Within r²SCAN with spin–orbit coupling, BiSbTe3 (P21/m) (remark: The undoped crystal's own electrons and holes change the coefficient by 10 μV/K or more up to 10¹⁸ per cm³ at 300 K, up to 10²⁰ at 600 K and up to 10²⁰ at 900 K, and the second set's often at heavier doping and lower temperature too. Those values, of which some even have their sign reversed, hang on the gap, and on giving electrons and holes the same relaxation time. r2SCAN usually makes a gap too narrow. HSE06 gives these bands a gap of 0.33 eV) is found to have a thermopower S at 300 K (undoped, direction of third-highest electrical conductivity) of -80 uV/K, a thermopower S at 600 K (undoped, direction of third-highest electrical conductivity) of 33 uV/K and a thermopower S at 900 K (undoped, direction of third-highest electrical conductivity) of 77 uV/K.